Computed values

Q: What does DFT (PBEsol) give for Pd substituting for Au in AuAg2Sn (I-4m2) (1 in 8)?
A: The energy of substitution is -0.7 eV.

Q: What does DFT (PBEsol) give for germanium on the tin site (GeSn) in Au2AgIn2Sn (P-4m2) (1 in 4)?
A: The energy of substitution is 0.4 eV.

Task: estimate the PET-OMat-S (machine-learned potential) result for Bi substituting for Sn in CdGa2SnAs4 (I-42m) (1 in 5).
Answer: energy of substitution 1.1 eV

Task: estimate the HSE06 hybrid DFT result for As substituting for Si (site 1 of 5) in VCo2NiSi5 (P3m1) (1 in 20).
Answer: energy of substitution 0.6 eV